We ran PBE on LiNa2Br3 [Cmc21] and found that its calculated density is 2.98 g/cm³, its formation energy with respect to competing phases is 23 meV per atom and its cohesive energy per atom is 2.88 eV per atom.

When PtTbSi [Pnma] is calculated with PBE, the calculated density is 11.16 g/cm³, the formation energy with respect to competing phases is -80 meV per atom and the N(EF) is 0.46 per eV per atom.

We ran r²SCAN+U on IrTiK2O6 [Fm-3m] and found that its calculated density is 5.83 g/cm³ and its N(EF) is 0.115 per eV per atom.

When aluminium orthovanadate (AlVO4) [C2/m] is calculated with r2SCAN, the calculated density is 2.51 g/cm³, the formation energy with respect to competing phases is 27 meV per atom and the cohesive energy per atom is 6.10 eV per atom.

When ScLiSi2O6 [C2/c] is calculated with r2SCAN, the calculated density is 3.07 g/cm³, the formation energy with respect to competing phases is -5 meV per atom and the cohesive energy per atom is 6.37 eV per atom.

When KAs4O6Br [P6/mmm] is calculated with r²SCAN+rVV10, the calculated density is 4.06 g/cm³, the formation energy with respect to competing phases is -29 meV per atom and the cohesive energy per atom is 4.09 eV per atom.

When TiNp2 [P6/mmm] is calculated with r2SCAN, the calculated density is 15.25 g/cm³, the formation energy with respect to competing phases is 15 meV per atom, the cohesive energy per atom is 4.45 eV per atom and the N(EF) is 0.85 per eV per atom.

We ran r2SCAN on CoReSi [Ama2] and found that its calculated density is 12.99 g/cm³, its formation energy with respect to competing phases is 55 meV per atom, its cohesive energy per atom is 5.91 eV per atom and its N(EF) is 0.61 per eV per atom.

When MgPt2Cu [Fm-3m] is calculated with PBE, the calculated density is 13.48 g/cm³, the formation energy with respect to competing phases is 35 meV per atom, the cohesive energy per atom is 4.51 eV per atom and the N(EF) is 0.21 per eV per atom.

We ran r2SCAN on AlCr2VZr2 [Cmcm] and found that its calculated density is 5.88 g/cm³, its formation energy with respect to competing phases is 89 meV per atom, its cohesive energy per atom is 4.55 eV per atom and its N(EF) is 0.90 per eV per atom.

We ran r²SCAN+D4 on NH4Se2Br3 [C2] and found that its calculated density is 2.92 g/cm³ and its formation energy with respect to competing phases is 49 meV per atom.

We ran PBE on YB3C3 [Pmma] and found that its calculated density is 3.48 g/cm³, its formation energy with respect to competing phases is 168 meV per atom, its cohesive energy per atom is 6.85 eV per atom and its N(EF) is 0.14 per eV per atom.

When rubidium perchlorate (RbClO4) [I-4] is calculated with r²SCAN+rVV10, the calculated density is 3.27 g/cm³ and the cohesive energy per atom is 3.03 eV per atom. Experimentally, RbClO4 (Pnma) has a density of 3.01 g/cm³.

We ran r²SCAN+rVV10 on Ac2K3Te4I [R-3m] and found that its calculated density is 4.02 g/cm³, its formation energy with respect to competing phases is 95 meV per atom and its cohesive energy per atom is 3.84 eV per atom.

We ran r2SCAN on caesium hexafluorophosphate (CsPF6) [R-3] and found that its calculated density is 3.59 g/cm³, its formation energy with respect to competing phases is -231 meV per atom and its cohesive energy per atom is 4.21 eV per atom.

We ran r2SCAN on Cs2KOsO6 [Imm2] and found that its calculated density is 5.18 g/cm³ and its cohesive energy per atom is 4.11 eV per atom.